Calculated properties

Formula  Space group  Case  Functional  Result
tetragonal AlAs₃Ga₂  I4̄m2, tetragonal  -  r2SCAN+rVV10  bulk modulus B 76 GPa
cubic CdSe₈Zn₇  F4̄3m, cubic  -  r2SCAN with independent particles and HSE06's gap  polarization-dependent absorption edge shift 0.00 eV; IPA optical dielectric constant 6.10
cubic GaNTi₃  Pm3̄m, cubic  (110) surface plane  DFT (r2SCAN)  work function Φ 2.92 eV
orthorhombic CuInS₅Zn₃  C222₁, orthorhombic  temperature: 300, grain: 20  hybrid DFT (HSE06)  c-axis lattice thermal conductivity at 300 K from the Boltzmann transport equation with HSE06 13.67 W/(m K)